First-principles data

(11-20)-oriented rhombohedral TiVC2 surface in R-3m, t_film = 7.5 Å
functional: DFT-PBE
density of states N(E) averaged over approximately E_F ± 0.2 eV: 0.362 states/eV per atom

(11-20)-oriented trigonal AgCuAl surface in P3m1, t_film = 5.6 Å
functional: revPBE+D3(BJ)
electron work function: 4.06 eV

β-InSe in P63/mmc
functional: PBE+D3(BJ)
average volume per atom: 29.5 Å³/atom

(100)-oriented tetragonal CuMnAs surface in P4/nmm, t_film = 8.9 Å
functional: DFT-PBEsol
remark: not the ground state
electron work function: 4.49 eV

monoclinic LiYO2 in P21/c, (010) surface, 15.2 Å film
functional: DFT-PBE
remark: doubtful: it includes the strain energy of another functional's geometry
surface formation energy: 1.35 J m-2

hexagonal ZnSe, V_Zn×, supercell of 36 atoms, under selenium-rich conditions
functional: PBE+D3
remark: doubtful: it includes the strain energy of another functional's geometry
defect formation energy: 1.87 eV

hexagonal Ti2GaAs3 in P-6m2, Cd_Ga, 1 in every 4 substituted
functional: DFT (LDA)
substitution energy: -0.27 eV

pyrite-type PtBi2 in Pa-3
functional: DFT (LDA)
density of states N(E) averaged over approximately E_F ± 0.4 eV: 0.361 states/eV per atom

monoclinic Ta5V in P2/m
functional: PET-OMAD-S (machine-learned potential)
average volume per atom: 17.0 Å³/atom

In2AlGaTe4 in P3m1, Si substituting for Al, 1 in 4
functional: r2SCAN+D3(BJ)
a: 4.195 Å
cell length c: 17.53 Å
⟨d_NN⟩ (dopant site, 4-fold coordination): 2.647 Å
volumetric strain based on volume per atom: -0.262 %

Ca2Mg2CdCuS6 in P31m
functional: DFT-PBE
remark: doubtful
density of states N(E) averaged over approximately E_F ± 0.4 eV: 0.332 states/eV per atom

monoclinic ordered Si0.5Ge0.5 in Pm
functional: PET-OMat-S (machine-learned potential)
average volume per atom: 22.0 Å³/atom

(0001)-oriented 1T-Li2MnO2 surface, t_film = 5.2 Å
functional: PBEsol+U
conduction band minimum below the vacuum level: 0.80 eV

(110)-oriented tetragonal Sc2InN3 surface in I4/mmm, t_film = 6.7 Å
functional: DFT-PBE
E_vac − E_VBM: 3.88 eV

CuMgZnGaS4 in I-4
functional: SevenNet-0 (machine-learned potential)
average volume per atom: 20.3 Å³/atom

trigonal ZrSnS4 in P3m1
functional: DFT-HSE06
calculated largest energy gap near the Fermi level: 1.702 eV
calculated HOMO-LUMO gap: 1.702 eV

NiGaS2Br2 in Pmm2, neutral Ni vacancy, 24-atom cell, from the pure elements
functional: rVV10
defect formation energy: 2.23 eV

CoNiSi4 in I41/amd
functional: DFT-PBEsol
density of states N(E) averaged over approximately E_F ± 0.4 eV: 0.181 states/eV per atom

rhombohedral Ba2LaTaO6 in R-3, V_O×, 30 atoms/cell
functional: r2SCAN+D3(BJ)
calculated largest energy gap near the Fermi level: 2.996 eV
calculated HOMO-LUMO gap: 0.517 eV

trigonal CSi3 in P3m1, V_Si× (next to 3 C), supercell of 36 atoms, under carbon-rich conditions
functional: DFT-PBEsol
defect formation energy: 1.57 eV

dhcp Al in P6_3/mmc
functional: DFT-r2SCAN
a: 2.809 Å
cell length c: 9.314 Å
calculated density: 2.817 g/cc
average nearest-neighbour interatomic distance: 2.809 Å
minimum atomic pair distance r_min: 2.809 Å
measured: Al (fcc, Fm-3m): density 2.7 g/cm³

cubic Ta in Im-3m, V_Ta×, 32 atoms/cell
functional: DFT-PBE
density of states N(E) averaged over approximately E_F ± 0.4 eV: 1.220 states/eV per atom

(110)-oriented orthorhombic Ru3Ni surface in Cmc2_1, t_film = 9.0 Å
functional: DFT-r2SCAN
remark: doubtful: it includes the strain energy of another functional's geometry
surface formation energy: 3.24 J m-2

(11-20)-oriented hexagonal HfMoN2 surface in P-6m2, t_film = 8.8 Å
functional: DFT-r2SCAN
surface formation energy: 2.34 J m-2